Computed values

CdPbTe2 in R3m was studied in GW (G0W0 from r2SCAN), where its calculated band gap equals 1.23 eV.

Within v2-sregTM, MoRu3Si2 in P4/mmm is found to have a calculated band gap of 0.00 eV.

MoSeTe in R3m (under biaxial strain of -1.5% in the (0001) plane) was studied in hybrid DFT (HSE06), where its calculated band gap equals 1.16 eV.

SnPbHgO2Cl2 in Cm was studied in DD-r2SCANH, where its calculated band gap equals 3.48 eV.

Within DD-r2SCANH, CsRbNaIrCl6 in F-43m is found to have a calculated band gap of 4.91 eV.

Within HISS, B4As3P in Cm is found to have a calculated band gap of 2.02 eV.

Within HISS, GaAl6N3P4 in R3m is found to have a calculated band gap of 0.65 eV.

Within DFT (LDA), Be2Zn2TeSe3 in Pm (under biaxial strain of +1% in the (100) plane) is found to have a calculated band gap of 1.26 eV.

In3AlAs3Sb in R3m was studied in DFT-PBEsol, where its calculated band gap equals 0.00 eV.

Within DFT (r2SCAN), Ti3NbPd8 in Immm is found to have a calculated band gap of 0.00 eV.

YScCSe in P-6m2 was studied in HISS (remark: doubtful), where its calculated band gap equals 0.65 eV.

CsInBr3 in Fm-3m was studied in PBEsol+D3(BJ), where its calculated band gap equals 0.39 eV.